Computed values

[DFT-r2SCAN] PbSnSSe [R3m], at 1.5 GPa: volume = 26.3 Å3/atom
[r²SCAN+SOC] Y2ZrP3 [#139], -1% biaxial strain in the (001) plane: volume = 20.8 Å3/atom
[r²SCAN+D3(BJ)] MoP2 [C2/m], +1.5% biaxial strain in the (001) plane: volume = 14.7 Å3/atom
[DFT-r2SCAN] NiPtCu8 [#83], +0.8% biaxial strain in the (001) plane: volume = 11.8 Å3/atom
[DFT-PBEsol] BaMg3La2 [#123], -1.5% uniaxial strain along [110]: volume = 32.4 Å3/atom
[DFT-PBEsol] Pd3Cu2Ge [#65]: volume = 13.4 Å3/atom
[DFT-PBEsol] InAlGaP2Sb [#8]: volume = 24.6 Å3/atom
[MACE-MPA-0 (machine-learned potential)] ordered Cd0.25Mg0.75O [#115]: volume = 13.3 Å3/atom
[PET-OMat-S (machine-learned potential)] zinc-blende SiGe [F-43m]: volume = 22.0 Å3/atom
[DFT-r2SCAN] CuPt2Si [#12]: volume = 13.6 Å3/atom
[DFT-HSE06] HfGaAl [#74]: volume = 16.9 Å3/atom
[DFT-PBEsol] ordered BeS0.5Te0.5 [#122], +3.6% biaxial strain in the (001) plane: volume = 18.4 Å3/atom
[HSEsol] CoCu4Sn [F-43m] (remark: not the ground state): volume = 13.4 Å3/atom
[rVV10] boron monoselenide (BSe) [#164]: volume = 16.8 Å3/atom
[DFT-HSE06] TiIrAl5 [#123]: volume = 16.1 Å3/atom
[DFT-PBEsol] Nb2Zn [#140]: volume = 16.3 Å3/atom